| crystal | space group | theory | result |
|---|---|---|---|
| MgRhZn2 | I4/mmm | r²SCAN | avg. Bader vol. (Mg) 5.2 Å³; avg. Bader vol. (Rh) 21.9 Å³; avg. Bader vol. (Zn) 15.0 Å³ |
| Mg2Pd3Pt3 | Pmmm | r²SCAN | avg. Bader vol. (Mg) 5.1 Å³; avg. Bader vol. (Pd) 17.1 Å³; avg. Bader vol. (Pt) 19.9 Å³ |
| Co3O5F | Pmn2_1 | r²SCAN+U | avg. Bader vol. (Co) 6.8 Å³; avg. Bader vol. (O) 9.8 Å³; avg. Bader vol. (F) 9.6 Å³ |
| Ag2In2TeSe3 | C2 | r²SCAN+rVV10 | avg. Bader vol. (Ag) 24.3 Å³; avg. Bader vol. (In) 22.1 Å³; avg. Bader vol. (Te) 40.5 Å³; avg. Bader vol. (Se) 32.9 Å³ |
| Li2AgSbSe4 | I-4 | r²SCAN+rVV10 | avg. Bader vol. (Li) 3.8 Å³; avg. Bader vol. (Ag) 23.8 Å³; avg. Bader vol. (Sb) 22.7 Å³; avg. Bader vol. (Se) 37.8 Å³ |
| Zr4AlC2Bi | P-6m2 | r²SCAN | avg. Bader vol. (Zr) 14.5 Å³; avg. Bader vol. (Al) 26.6 Å³; avg. Bader vol. (C) 15.1 Å³; avg. Bader vol. (Bi) 29.7 Å³ |
| C11H8HgI3N3O | C2/m | r²SCAN+rVV10 | avg. Bader vol. (Hg) 25.6 Å³; avg. Bader vol. (C) 9.7 Å³; avg. Bader vol. (O) 18.3 Å³; avg. Bader vol. (N) 14.1 Å³; avg. Bader vol. (H) 6.3 Å³; avg. Bader vol. (I) 47.5 Å³ |
| Ba4Sb6O19 | I23 | r²SCAN | avg. Bader vol. (Ba) 24.6 Å³; avg. Bader vol. (Sb) 8.9 Å³; avg. Bader vol. (O) 14.7 Å³ |
| V6MnGa | Amm2 | r²SCAN | avg. Bader vol. (V) 12.2 Å³; avg. Bader vol. (Mn) 15.2 Å³; avg. Bader vol. (Ga) 16.6 Å³ |
| Zr2FeNi3 | R-3m | r²SCAN | avg. Bader vol. (Zr) 14.2 Å³; avg. Bader vol. (Fe) 13.6 Å³; avg. Bader vol. (Ni) 14.4 Å³ |
| MgMn2O4 | P2_1 | r²SCAN+U | avg. Bader vol. (Mg) 4.8 Å³; avg. Bader vol. (Mn) 8.1 Å³; avg. Bader vol. (O) 12.2 Å³ |
| Ca2CdSb2 | Pnma | r²SCAN+rVV10 | avg. Bader vol. (Ca) 15.4 Å³; avg. Bader vol. (Cd) 24.3 Å³; avg. Bader vol. (Sb) 45.7 Å³ |